Computed values

Calculations on Co3Pt in P-6m2 with RPA@PBEsol (remark: doubtful: it includes the strain energy of another functional's geometry) yield an enthalpy of formation of 0.00 eV/atom.
Calculations on W3NbC4 in Fmm2, No. 42 with HSE06 hybrid DFT yield a DOS near E_F (about ±0.2 eV) of 0.264 states/eV per atom.
Calculations on Ta3RhCo4Ir4 in P2/m with PET-OMat-S (machine-learned potential) yield a lowest ω_opt(Γ) (< 0 if imaginary) of 88.05 cm-1.
Calculations on Zn6Te5S in I222, No. 23 with Stillinger-Weber (force field) (remark: doubtful: it relaxed to a cell whose proportions differ from the given one's by over 8%; without LO-TO splitting) yield a highest Γ-point phonon frequency of 383 cm-1.